[r²SCAN+rVV10 with HSE06 band edges] trigonal SrZn2P2(10-11)/orthorhombic AlInN2(100) [wurtzite (11-20)]: valence band lineup (SrZn2P2 measured from AlInN2) = 1.38 eV, conduction band lineup (SrZn2P2 measured from AlInN2) = 0.31 eV
[r²SCAN+rVV10 with HSE06 band edges] hexagonal sodium peroxide (10-10)/cubic strontium oxide (100): valence band lineup (NaO measured from SrO) = 0.01 eV, conduction band lineup (NaO measured from SrO) = -0.79 eV
[r²SCAN+rVV10 with HSE06 band edges] rhombohedral NaInS2(10-14)/rhombohedral Bi2GeTe4(0001): valence band lineup (NaInS2 measured from Bi2GeTe4) = -0.80 eV
[r²SCAN+rVV10 with HSE06 band edges] cubic zirconia(111)/hexagonal tungsten disulfide (0001): valence band lineup (ZrO2 measured from WS2) = -2.23 eV, conduction band lineup (ZrO2 measured from WS2) = 1.26 eV
[r²SCAN+rVV10 with HSE06 band edges] trigonal hafnium diselenide (0001)/chalcopyrite silver indium telluride (001): valence band lineup (HfSe2 measured from AgInTe2) = -0.14 eV, conduction band lineup (HfSe2 measured from AgInTe2) = 0.06 eV
[r²SCAN+rVV10 with HSE06 band edges] tetragonal BST50(110) [perovskite (100)]/orthorhombic InGaN2(100) [wurtzite (11-20)]: valence band lineup (BaSrTi2O6 measured from InGaN2) = -1.47 eV, conduction band lineup (BaSrTi2O6 measured from InGaN2) = 0.24 eV
[r²SCAN+rVV10 with HSE06 band edges] zinc-blende beryllium telluride (110)/tetragonal copper indium diselenide (110), coincidence cell 2 (remark: this method missed its lab check): valence band lineup (BeTe measured from CuInSe2) = -0.22 eV, conduction band lineup (BeTe measured from CuInSe2) = 1.42 eV
[r²SCAN+rVV10 with HSE06 band edges] I4/mmm Rb2CaH4(001) on I-42d AgAlTe2(110): valence band lineup (Rb2CaH4 measured from AgAlTe2) = -1.15 eV, conduction band lineup (Rb2CaH4 measured from AgAlTe2) = 1.32 eV
[r²SCAN+rVV10 with HSE06 band edges] xenotime terbium phosphate (110)/orthorhombic Li2PdO2(011) (remark: 4f levels left out): valence band lineup (TbPO4 measured from Li2PdO2) = -2.64 eV, conduction band lineup (TbPO4 measured from Li2PdO2) = 2.02 eV
[r²SCAN+rVV10 with HSE06 band edges] Fm-3m K2PdCl6(100) on Fdd2 TiP2S6(110): valence band lineup (K2PdCl6 measured from TiP2S6) = -0.39 eV, conduction band lineup (K2PdCl6 measured from TiP2S6) = -0.58 eV
[r²SCAN+rVV10 with HSE06 band edges] rhombohedral KDyS2(10-11)/monoclinic arsenic telluride (001) (remark: 4f levels left out): valence band lineup (KDyS2 measured from As2Te3) = -1.25 eV, conduction band lineup (KDyS2 measured from As2Te3) = 1.25 eV
[r²SCAN+rVV10 with HSE06 band edges] orthorhombic antiperovskite Ba3GeO(010)/orthorhombic Ge2ON2(110): valence band lineup (Ba3GeO measured from Ge2ON2) = 2.80 eV, conduction band lineup (Ba3GeO measured from Ge2ON2) = -1.07 eV
[DFT-HSE06] zinc-blende beryllium telluride (110)/tetragonal InGaP2(112) [zincblende (110)] (remark: not checked against measurements): valence band lineup (BeTe measured from InGaP2) = 0.24 eV, conduction band lineup (BeTe measured from InGaP2) = 0.83 eV
[r²SCAN+rVV10 with HSE06 band edges] triclinic HZO(001) [baddeleyite (001)]/orthorhombic Sr2Sn(100): valence band lineup (HfZrO4 measured from Sr2Sn) = -4.54 eV, conduction band lineup (HfZrO4 measured from Sr2Sn) = 0.30 eV
[r²SCAN+rVV10 with HSE06 band edges] α-B6O(0001)/palmierite-type strontium orthovanadate (0001): valence band lineup (B6O measured from Sr3V2O8) = 0.99 eV, conduction band lineup (B6O measured from Sr3V2O8) = -1.44 eV
[r²SCAN+rVV10 with HSE06 band edges] orthorhombic bismuth sulfide (100)/α-SrBr2(001): valence band lineup (Bi2S3 measured from SrBr2) = 0.78 eV
[r²SCAN+rVV10 with HSE06 band edges] cubic ErAuSn(100)/tetragonal InGaSb2(100) [zincblende (110)] (remark: 4f levels left out): valence band lineup (ErAuSn measured from InGaSb2) = 0.07 eV, conduction band lineup (ErAuSn measured from InGaSb2) = -0.02 eV
[r²SCAN+rVV10 with HSE06 band edges] half-Heusler TaRuSb(100)/cubic strontium sulfide (100): valence band lineup (TaRuSb measured from SrS) = 2.51 eV, conduction band lineup (TaRuSb measured from SrS) = 0.34 eV
[r²SCAN+rVV10] tetragonal zinc tin phosphide (110)/cubic aluminum arsenide (110) (remark: not checked against measurements): valence band lineup (ZnSnP2 measured from AlAs) = 0.24 eV, conduction band lineup (ZnSnP2 measured from AlAs) = -0.14 eV
[r²SCAN+rVV10 with HSE06 band edges] cubic gallium arsenide (110)/β-ZrMo2O8(001): valence band lineup (GaAs measured from ZrMo2O8) = 4.02 eV, conduction band lineup (GaAs measured from ZrMo2O8) = 0.99 eV
[r²SCAN+rVV10 with HSE06 band edges] F-43m BP(110) on P63/m AcCl3(11-20): valence band lineup (BP measured from AcCl3) = 2.79 eV, conduction band lineup (BP measured from AcCl3) = -1.53 eV
[r²SCAN+rVV10 with HSE06 band edges] β-TeO3(01-12)/monoclinic tantalum pentoxide (111): valence band lineup (TeO3 measured from Ta2O5) = -1.40 eV, conduction band lineup (TeO3 measured from Ta2O5) = -2.94 eV
[r²SCAN+rVV10 with HSE06 band edges] cubic yttrium oxide (110)/orthorhombic GaO2H(100): valence band lineup (Y2O3 measured from GaO2H) = 0.74 eV, conduction band lineup (Y2O3 measured from GaO2H) = 0.89 eV
[r²SCAN+rVV10 with HSE06 band edges] C2/c Lu2SiO5(11-1) on Cmcm SnSe(111): valence band lineup (Lu2SiO5 measured from SnSe) = -3.51 eV, conduction band lineup (Lu2SiO5 measured from SnSe) = 2.51 eV
[r²SCAN+rVV10 with HSE06 band edges] I-42d SiO2(100) on F-43m GaSb(110): valence band lineup (SiO2 measured from GaSb) = -4.46 eV, conduction band lineup (SiO2 measured from GaSb) = 2.76 eV
[r²SCAN+rVV10 with HSE06 band edges] chalcopyrite silver gallium telluride (110)/tetragonal CdZnTe2(112) [zincblende (110)], coincidence cell 2 (remark: not checked against measurements): valence band lineup (AgGaTe2 measured from CdZnTe2) = 0.20 eV, conduction band lineup (AgGaTe2 measured from CdZnTe2) = -0.27 eV
[r²SCAN+rVV10 with HSE06 band edges] trigonal tellurium(10-10)/rhombohedral aluminum carbide (0001): valence band lineup (Te measured from Al4C3) = 0.17 eV, conduction band lineup (Te measured from Al4C3) = -1.57 eV
[r²SCAN+rVV10 with HSE06 band edges] cubic zinc gallate (100)/tetragonal zirconia(001): valence band lineup (ZnGa2O4 measured from ZrO2) = -0.11 eV, conduction band lineup (ZnGa2O4 measured from ZrO2) = -1.38 eV
[r²SCAN+rVV10 with HSE06 band edges] monoclinic Ga4GeO8(001)/trigonal SrMg2N2(0001): valence band lineup (Ga4GeO8 measured from SrMg2N2) = -3.18 eV, conduction band lineup (Ga4GeO8 measured from SrMg2N2) = -1.88 eV
[r²SCAN+rVV10 with HSE06 band edges] perovskite neodymium scandate (100)/α-SrTa2O6(100) (remark: 4f levels left out): valence band lineup (NdScO3 measured from SrTa2O6) = 0.43 eV, conduction band lineup (NdScO3 measured from SrTa2O6) = 1.75 eV
[r²SCAN+rVV10 with HSE06 band edges] chalcopyrite CuBS2(101)/perovskite gadolinium orthogallate (100) (remark: 4f levels left out): valence band lineup (CuBS2 measured from GdGaO3) = 2.74 eV, conduction band lineup (CuBS2 measured from GdGaO3) = -0.34 eV
[r²SCAN+rVV10 with dielectric-dependent hybrid r²SCAN band edges] tetragonal silver gallium sulfide (103)/tetragonal copper indium sulfide (103), coincidence cell 2 (remark: not checked against measurements): valence band lineup (AgGaS2 measured from CuInS2) = -0.79 eV, conduction band lineup (AgGaS2 measured from CuInS2) = 0.71 eV